DFT results

Formula & Space group & Method & Volume [Å³/atom] \\
\hline
CuMnGaS4 & P4122 & r2SCAN & 17 \\
Ni$_{2}$FeCr & I4/mmm & r2SCAN & 11 \\
Li5YS4 & Immm & r2SCAN & 18 \\
SnCo$_{3}$Mg$_{2}$ & R$\bar{3}$m & r2SCAN & 16 \\